First-principles data

* Si2CN4 (space group Aea2): r²SCAN+rVV10 theoretical lowest direct bandgap 4.926 eV
* Sn3TeSe5 (space group R3), -1.5% biaxial strain in the (0001) plane: HSE theoretical lowest direct bandgap 1.197 eV
* Sc$_{4}$ZnP$_{4}$S (space group #160): DD-PBE0 theoretical lowest direct bandgap 2.159 eV
* Al$_{4}$Ga$_{3}$P$_{3}$As$_{4}$ (space group #160), in the unit cell of In$_{3}$Al$_{4}$P$_{3}$As$_{4}$: HSE12s theoretical lowest direct bandgap 1.527 eV